Calculated properties

formula  symmetry  functional  result
Ta<sub>2</sub>Mn<sub>3</sub>Os  R-3m  r²SCAN  N_5d(E<sub>F</sub>) of Ta in states/(eV·Ta atom) 0.83; N_3d(E<sub>F</sub>) of Mn in states/(eV·Mn atom) 0.69; N_5d(E<sub>F</sub>) of Os in states/(eV·Os atom) 0.54
lithium tetrahydrogallate  Cmcm  r²SCAN  m<sub>e</sub>* 0.60 mₑ